formula & method & E_binding [eV] & memory window ΔVth [V] & log₁₀(retention time/s) & log10 erase time (s) \\
\hline
three-coordinate oxygen vacancy neighboring silicon in a 4 nm HfO2 film with a 3 nm SiO2 underlayer & VASP (HSE06 single points, Freysoldt) & 0.929 & 4.76 & 5.40 & -1.03 \\